Calculated properties

According to PET-OMATPES, in a cluster expansion on structures that the potential relaxed and DFT didn't, Fe₃Al₂Si₄ (space group #63) (pair: Al Si) (remark: or higher) has a temperature for complete loss of chemical long-range order from an MLIP cluster expansion (CE) of 4000 K.